Computed values

| Formula | Symmetry | System | Theory | Remark | q_min (lowest stable charge state) [e] |
|---|---|---|---|---|---|
| B-tantalum(V) oxide | - | Ag dopant on a Ta site | HSE06 hybrid DFT | a further charge may be stable | -4 |
| bixbyite In2O3 | Ia-3 | interstitial Ru | DD-RSH-CAM | a lower state may be missing; a further charge may be stable; this method missed its lab check | 0.00 |
| tetragonal GeSi3 | P-4m2 | Pd dopant on a Ge site, alloy with ordered site occupancies | DD-RSH-CAM | a charge may not be stable; this method missed its lab check | -1 |
| 3C-carborundum | F-43m | Al dopant on a C site | HSE06 hybrid DFT | a further charge may be stable; not checked against measurements | -1 |
| diamond-cubic germanium | - | substitutional I dopant | DD-RSH-CAM | this method missed its lab check | 0.00 |
| monoclinic hafnium dioxide | P2_1/c | Ru dopant on a Hf site | DD-RSH-CAM | a further charge may be stable | -4 |
| tetragonal zirconium oxide (ZrO2) | P4_2/nmc | Ce dopant on a Zr site | DD-RSH-CAM | not checked against measurements | -1 |
| zinc-blende ZnTe | - | Ta at an interstitial site | r²SCAN+rVV10 with HSE06 band edges | a lower state may be missing; a charge may not be stable | -1 |
| monoclinic scandium aluminum nitride ScAl7N8 | Cm | Si dopant on a N site, ordered alloy, Wyckoff position 2a, coordinated by 4 Al at an average distance of 1.94 Å | DD-RSH-CAM | this method missed its lab check | -1 |
| monoclinic arsenic(III) selenide (As2Se3) | C2/m | Si at an interstitial site | r²SCAN+rVV10 with HSE06 band edges | a further charge may be stable; a lower state may be missing; this method missed its lab check | 0.00 |
| alpha-aluminium oxide | R-3c | Co dopant on an Al site | r²SCAN with HSE06 band edges | a further charge may be stable; this method missed its lab check | -2 |
| alpha-aluminum trifluoride | R-3c | Ti at an interstitial site | DD-RSH-CAM | a lower state may be missing; a charge may not be stable; this method missed its lab check | -3 |
| cubic scandium(III) oxide | Ia-3 | P at an interstitial site | DD-RSH-CAM | a lower state may be missing; the guest may have taken a host atom's site; this method missed its lab check | -3 |
| HfZrO4 | Cmmm | Cr on Hf's site | r²SCAN with HSE06 band edges | a charge may not be stable; the carriers may be the host's own; this method missed its lab check | -3 |
| hexagonal gallium(III) nitride | - | Co dopant on a Ga site | HSE06 hybrid DFT | this method missed its lab check | -1 |
| A-lanthanum(III) oxide | - | Gd dopant on a La site | HSE06 hybrid DFT | a charge may not be stable; a further charge may be stable | -1 |